Computed values

When a Sn_Ge⁰ center (site 2 of 4) in C₂Ge₄Si₅Sn (P1) (24-atom cell) is calculated with LDA (remark: doubtful: the cells may differ in a second way, such as a distortion that only some of them made, so their differences needn't come from the stated change), the density of states within about 0.4 eV of the Fermi level is 0.206 states/eV per atom. We ran r2SCAN-L on Ti substituting for Al in WAl12 (Im-3) (2.08% Ti) and found that its density of states within about 0.4 eV of the Fermi level is 0.363 states/eV per atom. When a S_Se center in Pd₂Se₃ (R-3c) (1 in 24) is calculated with HSE06, the density of states within about 0.4 eV of the Fermi level is 0.424 states/eV per atom. We ran HISS on Sn₅Sr₃ (Cmcm) and found that its density of states within about 0.4 eV of the Fermi level is 0.340 states/eV per atom. When Au₂Mg₃Zn (P4/mmm) is calculated with PBEsol, the density of states within about 0.4 eV of the Fermi level is 0.286 states/eV per atom. When a Mn_Ni center in InNiSe₃Zr (Cmcm) (1 in 6) is calculated with r²SCAN (remark: doubtful: the cells may differ in a second way, such as a distortion that only some of them made, so their differences needn't come from the stated change), the density of states within about 0.4 eV of the Fermi level is 0.320 states/eV per atom. We ran BEEF-vdW on Co₁₃V₃ (Amm2) (remark: doubtful) and found that its density of states within about 0.4 eV of the Fermi level is 1.237 states/eV per atom, its spin polarisation near the Fermi level is -32.21 % and its largest spin moment on one atom is 1.414 μB. We ran r²SCAN on a Ta_V⁰ center (site 1 of 2) in O₆TaTiV₂ (R3) (40-atom cell) (remark: doubtful) and found that its density of states within about 0.4 eV of the Fermi level is 0.287 states/eV per atom, its spin polarisation near the Fermi level is -35.67 %, its net spin moment of the cell is 14 μB and its largest spin moment on one atom is 2.050 μB.